| crystal | space group | system | experiment | functional | result |
|---|---|---|---|---|---|
| tetragonal lithium metaborate | I-42d | gap: HSE06, wavelength: 589, thickness: 500 | - | an independent-particle absorption spectrum (r2SCAN, shifted to HSE06's gap) | calculated optical absorption edge minus bandgap 1.09 eV; optical constant n at 589 nm 1.66; optical birefringence at 589 nm 0.010 |
| rhombohedral scandium monoboride | R-3m | - | - | anisotropic Eliashberg theory in PBEsol | T_c obtained by solving the anisotropic Eliashberg equations 0.0 K |
| rhombohedral sodium hexafluoroyttrate | R3 | - | - | LDA | ΔH_f -3.46 eV/atom |
| γ-silicon nitride | - | - | band gap = 4.8 eV (c (cubic)) | r2SCAN | calculated minimum vertical gap between the valence and conduction bands 4.05 eV |
| tetragonal PdHgCs2I6 | I4/mmm | - | - | HSE06 | calculated E_gap 1.56 eV |
| monoclinic antimony triiodide | C2/m | - | SbI3 (R-3): density = 4.92 g/cm³ (290 K), cohesive energy = 1.73 eV per atom (heats of formation) | r2SCAN+rVV10 | crystallographic density D_x 4.98 g/cm³; cohesive energy E_c 2.13 eV/atom |
| orthorhombic Al9Ir3Ca2 | Cmcm | - | - | r2SCAN, Reuss's bound at 300 K | bulk modulus in the Reuss approximation at T = 300 K from the r2SCAN meta-GGA 113.9 GPa |
| rhombohedral ScNaTe2 | R-3m | - | - | r2SCAN+rVV10 | average volume per atom 28.4 Å^3/atom |